Simulation summary

Calculations on a (110) surface slab of BaTe (thickness of about 10 Å, with substitution of the outermost Ba by Sr) with revTPSS yield an IP of 4.35 eV. With PBEsol+D3, we obtain for the (100) face of InGaAlSb3 (Imm2) (film 4.4 angstroms in thickness) an IP of 4.76 eV. Calculations on the (100) face of GeSiO4 (C2) (film 4.2 angstroms in thickness) with HSE06@PBE yield an IP of 9.55 eV. With HSEsol, we obtain for the (100) face of SnSi2 (I41/amd) (4.1-Å-thick slab passivated with hydrogen) an IP of 5.17 eV.